First-principles data

## InGaTe<sub>5</sub> (space group Cmc2<sub>1</sub>, No. 36)
PET-MAD-S 1.6+D3(BJ) (machine-learned potential) results
remark: doubtful
enthalpy of mixing ΔH<sub>mix</sub> from the Cc end members In<sub>2</sub>Te<sub>5</sub> and Ga<sub>2</sub>Te<sub>5</sub>: 7.939 meV atom⁻¹